We ran r2SCAN with HSE06 band edges on Cr incorporated on the Ga sublattice (Cr_Ga) in feldspar-type SrGa₂Si₂O₈ (Wyckoff position 8f (0.13, 0.07, 0.88), at the chemical potential limit most favorable to the defect) and found that its formation energy at the VBM for charge state +3 is -3.06 eV, its formation energy at the VBM for charge state +2 is -2.84 eV, its formation energy at the VBM for charge state +1 is -1.72 eV, its formation energy at the VBM for charge state 0 is 1.54 eV, its formation energy at the VBM for charge state -1 is 6.18 eV and its formation energy at the VBM for charge state -2 is 11.77 eV.